Calculations on Fe2SrBaO6 in Fm-3m, no. 225 with GGA-PBEsol yield a BaFeO3–SrFeO3 mixing energy (Pm-3m endmembers as reference) of 8.663 meV atom⁻¹, a Hill-averaged Poisson ratio of 0.243, a v_L (polycrystal) of 6.867 km/s, a polycrystalline transverse sound velocity of 4.002 km/s and an elastic Debye temperature θ_D of 588.8 K.